Computed values

Crystal & Space group & Functional & Remark & Result \\
\hline
YZrIr intermetallic & Pnma & r²SCAN & - & interband ε$_2$ at 3 eV 14; interband ε$_2$ at 5 eV 11 \\
CoPt2O6 & P-31m & r2SCAN+U & - & nearest-neighbour bond length d(Pt–O) 1.98 Å; nearest-neighbour bond length d(Co–O) 2.07 Å \\
Ca$_2$LaAg$_2$Al$_7$ intermetallic & R$\bar{3}$m & r²SCAN & metallic, and in good metals electrons carry most of the heat & B/G ratio 1.50; longitudinal sound velocity 5.75 km s⁻¹; S-wave velocity V$_S$ 3.41 km s⁻¹; Debye-averaged speed of sound 3.78 km s⁻¹; θ$_D$ 411 K; minimum phonon thermal conductivity 0.93 W m⁻¹ K⁻¹ \\
cadmium aluminum bromide CdAlBr$_4$ & P$\bar{1}$ & HSE06 & - & theoretical minimum vertical gap between the valence and conduction bands 3.74 eV; theoretical fundamental gap including spin–orbit effects 3.49 eV \\
Li5H4F & R-3m & r²SCAN & - & electron band mass 0.50 m₀ \\
Zr$_3$Ru$_2$Ir intermetallic & P4/mmm & r²SCAN & - & atomic volume 17.5 Å³/atom \\
barium platinum germanide BaPt$_4$Ge & C2/m & r²SCAN & - & Re ε$_r$ at 633 nm wavelength -0.55; imaginary permittivity ε″ at 633 nm 20 \\
Y8SiTe3S3 & R-3m & r2SCAN+rVV10 & - & 4d orbital population per Y atom (occupied states) 2.2; normalized first moment of the occupied Y 4d projected density of states about E$_F$ -2.98 eV; 3p orbital population per Si atom (occupied states) 3.2; normalized first moment of the occupied Si 3p projected density of states about E$_F$ -2.06 eV; 5s orbital population per Te atom (occupied states) 1.6; normalized first moment of the occupied Te 5s projected density of states about E$_F$ -12.48 eV \\